Calculated properties

At the MGGAC level, tetragonal YUO4 (space group P4/mmm, No. 123) (biaxially strained by +2.4% in the (001) plane) shows a magnetic moment of 0.17 μB/atom.
According to PBEsol, V4Fe4Co (space group I4/mmm) (remark: doubtful: it relaxed to a cell whose proportions differ from the given one's by over 8%) has a magnetic moment of 0.16 μB/atom.
According to PBEsol+SOC, SnV2S5Te (space group P3m1) (+1.5% biaxial strain in the (0001) plane) has a magnetic moment of 0.16 μB/atom.
In experiments on Co (fcc, Fm-3m), the saturation moment per atom is 1.7 μB (bulk phase value). At the TM level, cubic Co (space group Fm-3m, No. 225) (UUDD spin arrangement) shows a magnetic moment of 0.00 μB/atom.